BGa₃P₄ [P4̄m2] by LDA -> elastic stiffness c13 75.15 GPa, elastic stiffness c33 182.8 GPa, elastic stiffness c44 76.18 GPa, ν_VRH 0.254, hardness (Vickers, empirical estimate) 9.448 GPa, longitudinal wave velocity of the polycrystalline aggregate 6.856 km/s
Fe-Pt-Al compound FePtAl₂ [P4/mmm] by PBEsol -> elastic stiffness c13 146.8 GPa, elastic stiffness c33 332.4 GPa, elastic stiffness c44 120.0 GPa, ν_VRH 0.298, longitudinal wave velocity of the polycrystalline aggregate 5.722 km/s, transverse sound velocity vt of the polycrystalline aggregate 3.068 km/s
AsB₅N₄ [I4̄] by GFN1-xTB (tight binding) -> elastic stiffness c13 170.4 GPa, elastic stiffness c33 552.5 GPa, elastic stiffness c44 298.3 GPa, ν_VRH 0.173, hardness (Vickers, empirical estimate) 37.42 GPa, longitudinal wave velocity of the polycrystalline aggregate 12.16 km/s
Ti-Mo-W-Al compound TiMoWAl [P4mm] by PBEsol -> elastic stiffness c13 143.4 GPa, elastic stiffness c33 247.7 GPa, elastic stiffness c44 116.5 GPa, unscreened plasma energy averaged over polarisation directions 3.192 eV, basal-plane Drude plasma energy ħω_p 3.575 eV, Drude plasma energy ħω_p along the c axis 2.237 eV
Ti2W [I4/mmm] by r2SCAN -> elastic stiffness c13 112.3 GPa, elastic stiffness c33 174.8 GPa, elastic stiffness c44 25.67 GPa, ν_VRH 0.374, longitudinal wave velocity of the polycrystalline aggregate 4.630 km/s, transverse sound velocity vt of the polycrystalline aggregate 2.078 km/s
sodium gallium lead oxide (NaGaPbO₄) [I4̄] by PBEsol -> elastic stiffness c13 29.24 GPa, elastic stiffness c33 32.68 GPa, elastic stiffness c44 17.24 GPa, ν_VRH 0.329, longitudinal wave velocity of the polycrystalline aggregate 3.256 km/s, transverse sound velocity vt of the polycrystalline aggregate 1.643 km/s
S₄SiSn [I4̄] by r2SCAN -> elastic stiffness c13 22.39 GPa, elastic stiffness c33 39.49 GPa, elastic stiffness c44 23.97 GPa, ν_VRH 0.236, longitudinal wave velocity of the polycrystalline aggregate 3.664 km/s, transverse sound velocity vt of the polycrystalline aggregate 2.153 km/s
calcium strontium arsenide (CaSr₅As₄) [P3̄m1] by PBEsol -> elastic stiffness c13 29.32 GPa, elastic stiffness c33 36.50 GPa, elastic stiffness c44 28.55 GPa, ν_VRH 0.305, longitudinal wave velocity of the polycrystalline aggregate 3.755 km/s, transverse sound velocity vt of the polycrystalline aggregate 1.990 km/s
Hf-Zr-Sn compound HfZrSn [I4mm] by PBEsol -> elastic stiffness c13 81.33 GPa, elastic stiffness c33 179.5 GPa, elastic stiffness c44 86.10 GPa, unscreened plasma energy averaged over polarisation directions 2.624 eV, basal-plane Drude plasma energy ħω_p 2.243 eV, Drude plasma energy ħω_p along the c axis 3.256 eV
Pd-Pt-Sn compound Pd₂PtSn [P4/mmm] by HISS -> elastic stiffness c13 144.7 GPa, elastic stiffness c33 263.3 GPa, elastic stiffness c44 85.67 GPa, ν_VRH 0.334, longitudinal wave velocity of the polycrystalline aggregate 4.537 km/s, transverse sound velocity vt of the polycrystalline aggregate 2.264 km/s
CaHInSi [P3m1] by HISS -> elastic stiffness c13 19.40 GPa, elastic stiffness c33 56.99 GPa, elastic stiffness c44 29.13 GPa, ν_VRH 0.215, longitudinal wave velocity of the polycrystalline aggregate 4.981 km/s, transverse sound velocity vt of the polycrystalline aggregate 3.000 km/s
calcium lead tin telluride (CaPb₂SnTe₄) [P4/mmm] by PBEsol -> elastic stiffness c13 6.87 GPa, elastic stiffness c33 113.7 GPa, elastic stiffness c44 13.83 GPa, ν_VRH 0.254, longitudinal wave velocity of the polycrystalline aggregate 3.374 km/s, transverse sound velocity vt of the polycrystalline aggregate 1.938 km/s
HgMg₂SSe₂ [P3m1] by PBEsol -> elastic stiffness c13 35.89 GPa, elastic stiffness c33 78.80 GPa, elastic stiffness c44 13.47 GPa, ν_VRH 0.365, longitudinal wave velocity of the polycrystalline aggregate 3.891 km/s, transverse sound velocity vt of the polycrystalline aggregate 1.793 km/s
cadmium mercury beryllium telluride (Cd₃HgBe₂Te₆) [P3m1] by PBEsol -> elastic stiffness c13 31.41 GPa, elastic stiffness c33 90.36 GPa, elastic stiffness c44 15.75 GPa, ν_VRH 0.330, longitudinal wave velocity of the polycrystalline aggregate 3.344 km/s, transverse sound velocity vt of the polycrystalline aggregate 1.686 km/s
Sr-Pd-Pt compound Sr₂PdPt [R3m] by HSE06 -> elastic stiffness c13 7.59 GPa, elastic stiffness c33 26.59 GPa, elastic stiffness c44 4.44 GPa, ν_VRH 0.339, longitudinal wave velocity of the polycrystalline aggregate 2.536 km/s, transverse sound velocity vt of the polycrystalline aggregate 1.253 km/s
Br₂Pb₂Se [R3̄m] by LDA -> elastic stiffness c13 18.50 GPa, elastic stiffness c33 31.00 GPa, elastic stiffness c44 13.17 GPa, ν_VRH 0.292
YZnPS [R-3m] by rVV10 -> elastic stiffness c13 25.39 GPa, elastic stiffness c33 45.08 GPa, elastic stiffness c44 14.30 GPa, ν_VRH 0.282
AsBrTe [P3m1] by LDA -> elastic stiffness c13 19.44 GPa, elastic stiffness c33 40.81 GPa, elastic stiffness c44 17.77 GPa, ν_VRH 0.249
AsO₆SbSn [P312] by HISS -> elastic stiffness c13 67.10 GPa, elastic stiffness c33 136.0 GPa, elastic stiffness c44 36.30 GPa, ν_VRH 0.317, longitudinal wave velocity of the polycrystalline aggregate 5.843 km/s, transverse sound velocity vt of the polycrystalline aggregate 3.024 km/s
BrCl₂K [R3̄m] by PBEsol -> elastic stiffness c13 7.25 GPa, elastic stiffness c33 26.79 GPa, elastic stiffness c44 6.89 GPa, ν_VRH 0.366, longitudinal wave velocity of the polycrystalline aggregate 2.584 km/s, transverse sound velocity vt of the polycrystalline aggregate 1.187 km/s
GaSi2Ge [R3m] by PBEsol -> elastic stiffness c13 69.35 GPa, elastic stiffness c33 103.7 GPa, elastic stiffness c44 22.75 GPa, unscreened plasma energy averaged over polarisation directions 9.111 eV, basal-plane Drude plasma energy ħω_p 7.697 eV, Drude plasma energy ħω_p along the c axis 11.43 eV
TiNiGe [P-6m2] by PBEsol -> elastic stiffness c13 104.1 GPa, elastic stiffness c33 217.1 GPa, elastic stiffness c44 82.98 GPa, ν_VRH 0.286, longitudinal wave velocity of the polycrystalline aggregate 6.194 km/s, transverse sound velocity vt of the polycrystalline aggregate 3.392 km/s
rubidium gold bromide (Rb₂AuBr) [R3̄m] by GAM -> elastic stiffness c13 9.22 GPa, elastic stiffness c33 16.65 GPa, elastic stiffness c44 8.84 GPa, ν_VRH 0.285, longitudinal wave velocity of the polycrystalline aggregate 2.154 km/s, transverse sound velocity vt of the polycrystalline aggregate 1.180 km/s
CsScTe2 [R3m] by PBEsol -> elastic stiffness c13 19.96 GPa, elastic stiffness c33 67.35 GPa, elastic stiffness c44 19.86 GPa, ν_VRH 0.261, longitudinal wave velocity of the polycrystalline aggregate 3.282 km/s, transverse sound velocity vt of the polycrystalline aggregate 1.867 km/s